DFT results

Ir(111)-(2×2) with 0.25 ML of O in fcc sites, surface Ir atom (bonded to 9 Ir, and to N of the adsorbate; 1.1 Å below the adsorbate-free surface's top heavy atom) beside reacted N2O (split into N2 (on Ir) and O (on Ir)), adsorption density 0.98 nm⁻² by r2SCAN on r2SCAN+rVV10 geometries (remark: other products may be lower) -> Q_Bader of Ir (ground state) 0.15 e, net Bader charge of the core-ionized iridium atom, core-hole charge included -0.01 e